DFT results

r2SCAN+U ΔSCF, scaled to measurement gives β-Ca₂SiO₄ (site: Ca1) an estimated lowest Eu²⁺ 4f→5d absorption energy of 3.00 eV.